Crystal & System & Method & Remark & Result \\
\hline
amorphous InGaZnO$_4$ generated with a cooling rate of 3 K/ps & Ga atom (neighbours O at 1.84, 1.85, 1.89 and 2.03 Å; nearest metal Ga at 2.73 Å; 1.61 Å from the defect) at an O vacancy (charge +1; the missing O was bonded to 1 In, 1 Ga and 1 Zn; nearest metals Ga at 1.6 Å, Zn at 1.8 Å, In at 2.0 Å, Zn at 3.4 Å and In at 3.4 Å) & LAK on r²SCAN geometries & a learned potential made the glass; this form is never the stable one in HSE06 & s-orbital spin population in the atom's PAW sphere 0.031 electrons; atomic p spin population (PAW sphere) 0.029 electrons; d-projected spin population within the atomic PAW sphere 0.007 electrons \\
zinc-blende GaAs & Zn interstitial (Zn$_{i}$), each chemical potential set to the energy per atom of the pure element & r²SCAN with HSE06 band edges & a lower state may be missing; not checked against measurements & midgap formation energy 2.37 eV; most stable charge state with the Fermi level at midgap 2 e \\